compound & symmetry & case & theory & result \\
\hline
Cs2MgI2Cl2 & I4/mmm, tetragonal & ε_[100] = -0.75%, uniaxial & DFT (LDA) & E_strain 0.197 meV/atom; uniaxial stress (tension positive) -0.250 GPa \\
Cu2ZnHfS4 & I-42m, tetragonal & +1.6% biaxial strain parallel to (001) & DFT (r2SCAN) & E_strain 2.603 meV/atom; average in-plane stress (tensile positive) 1.318 GPa \\
NiRu3Co4 & C222 & - & DFT (PBEsol) & electronic DOS in a window of about ±0.2 eV centered on the Fermi energy 1.358 states/eV per atom; near-EF spin polarization -7.17 %; isotropic shear modulus μ (Hill approximation) 154.3 GPa; E_Hill 389.5 GPa; maximum atom-resolved spin moment 1.151 Bohr magnetons; ν_VRH 0.262 \\
LaIn2Ge2 & P-3m1 & - & DFT (PBEsol) & E_form -0.39 eV per atom \\